{"compound": "Ag8CuIn5", "space_group": "P3m1", "system": "substitutional platinum impurity at the silver site (Pt_Ag) (site 2 of 8), doped with 4.17% platinum", "method": "TASK", "remark": "doubtful: the cells may differ in a second way, such as a distortion that only some of them made, so their differences needn't come from the stated change", "average DOS within approximately ±0.4 eV of the Fermi level [states/eV per atom]": 0.269}
{"compound": "GeSSe", "system": "two-dimensional crystal", "method": "MS-PBEl", "remark": "doubtful", "ionisation energy [eV]": 4.66}
{"compound": "Ag3Al2NiTi6", "space_group": "I4mm", "method": "PBEsol", "formation enthalpy [eV/atom]": -0.16}
{"compound": "HgTe", "space_group": "P3221", "system": "Sn substituting for Hg, 1 in 12", "method": "HSE06", "calculated largest energy gap near the Fermi level [eV]": 1.047, "calculated E_LUMO − E_HOMO [eV]": 1.047, "observed": "undoped HgTe (F-43m): band gap = 0.0 eV (300 K)"}
{"compound": "ordered Ga0.75Al0.25P0.5Sb0.5", "space_group": "Pm", "system": "substitutional germanium impurity at the gallium site (Ge_Ga) (site 3 of 3), 1 of 12 replaced", "method": "r²SCAN", "a-axis lattice constant [Å]": 6.712, "b [Å]": 4.116, "c-axis lattice parameter [Å]": 7.078, "mean dopant–neighbour distance over the 4 closest atoms [Å]": 2.560, "change in average atomic volume [%]": 0.659}
{"compound": "Y3NpH8", "space_group": "Pm-3m", "method": "MACE-MPA-0 (machine-learned potential)", "remark": "not the ground state", "G_Hill [GPa]": 51.97, "polycrystalline Young's modulus (Hill) [GPa]": 129.9, "ω_max(Γ) of the simulation cell [cm-1]": 1108, "ΔE_mix vs. Fm-3m NpH2 and Fm-3m YH2 [meV atom⁻¹]": 10.41, "Poisson's ratio (Voigt–Reuss–Hill average)": 0.250, "longitudinal sound velocity v_l (polycrystalline) [km s⁻¹]": 5.138}
{"compound": "ordered In0.5Ga0.5As(010) slab", "space_group": "Pmc21", "system": "film 14.4 angstroms in thickness", "method": "HSE06", "CBM depth below vacuum [eV]": 3.99}
{"compound": "NiPRh(10-10) slab", "space_group": "P-62m", "system": "film 15.3 angstroms in thickness", "method": "HSE06", "average DOS within approximately ±0.2 eV of the Fermi level [states/eV per atom]": 0.280}
{"compound": "Au5Pd4(100) slab", "space_group": "I4/mmm", "system": "film 8.5 angstroms in thickness", "method": "r²SCAN", "average DOS within approximately ±0.2 eV of the Fermi level [states/eV per atom]": 0.750}
{"compound": "BiCu2In2Sb", "space_group": "P-4m2", "method": "BEEF-vdW", "remark": "doubtful: it includes the strain energy of another functional's geometry", "ΔE_mix vs. F-43m InCuSb and F-43m InCuBi [meV atom⁻¹]": -0.243}
{"compound": "ordered ZnSn0.5Ge0.5N2", "space_group": "I-4", "system": "substitutional aluminum impurity at the zinc site (Al_Zn) (site 1 of 2), 1 of 8 replaced", "method": "PBEsol", "calculated largest energy gap near the Fermi level [eV]": 0.744, "calculated E_LUMO − E_HOMO [eV]": 0.000}
{"compound": "GePtYb(001) slab", "space_group": "Pnma", "system": "film 14.9 angstroms in thickness", "method": "PBEsol", "surface formation energy [J/m^2]": 1.49}
{"compound": "Be2SSe4Zn3", "space_group": "Cm", "method": "PBEsol", "K_0 [GPa]": 72}
{"compound": "Co5Fe2Ni3", "space_group": "P3m1", "system": "substitutional manganese impurity at the iron site (Mn_Fe) (next to 3 Co, 6 Fe and 3 Ni), doped with 25% manganese", "method": "rev-vdW-DF2", "average DOS within approximately ±0.4 eV of the Fermi level [states/eV per atom]": 1.402, "spin polarization ratio near the Fermi energy [%]": -21.69, "M_tot per cell [μ_B]": 22.07, "max. atomic spin moment m_s [μ_B]": 2.029}
{"compound": "Sr5N2S2", "space_group": "C2/m", "system": "(010) surface, 9.7 Å film", "method": "HISS", "ionisation energy [eV]": 3.58}
{"compound": "LaNi4Sc", "space_group": "F-43m", "system": "substitutional hafnium impurity at the scandium site (Hf_Sc), 1 of 4 replaced", "method": "vdW-DF2", "remark": "doubtful: it includes the strain energy of another functional's geometry", "substitutional energy [eV]": 0.76}
{"compound": "YbCu4Cd", "space_group": "F-43m", "system": "neutral Cu-on-Cd antisite, 24-atom cell", "method": "HSE06", "average DOS within approximately ±0.4 eV of the Fermi level [states/eV per atom]": 0.418}
{"compound": "LiMgN3SiSr", "space_group": "C2/m", "method": "r²SCAN", "reciprocal of the direction-averaged inverse hole effective mass [m_0]": 1.920}
{"compound": "Al2LaO6Y", "space_group": "Imm2", "method": "vdW-DF-cx", "remark": "doubtful: it includes the strain energy of another functional's geometry", "ΔE_mix vs. Imma LaAlO3 and Imma YAlO3 [meV atom⁻¹]": 15.71}
{"compound": "Bi2SSe2(010) slab", "space_group": "Pnma", "system": "film 6.1 angstroms in thickness", "method": "HSE06", "CBM depth below vacuum [eV]": 3.42}
{"compound": "La2SbTe3(100) slab", "space_group": "P4/nmm", "system": "film 11.1 angstroms in thickness", "method": "r²SCAN", "calculated VBM–CBM gap [eV]": 0.00}
{"compound": "AsBa2BiCd(110) slab", "space_group": "Cmc21", "system": "film 9.1 angstroms in thickness", "method": "r2SCAN+D3(BJ)-ATM+SOC", "remark": "doubtful: it includes the strain energy of another functional's geometry", "surface formation energy [J/m^2]": 0.73}
{"compound": "Sc2AuGa3", "space_group": "P3m1", "method": "AM05", "average DOS within approximately ±0.2 eV of the Fermi level [states/eV per atom]": 0.255}
{"compound": "AlCuTi", "space_group": "P-6m2", "method": "r2SCAN-L", "remark": "doubtful: it includes the strain energy of another functional's geometry", "formation enthalpy [eV/atom]": -0.31}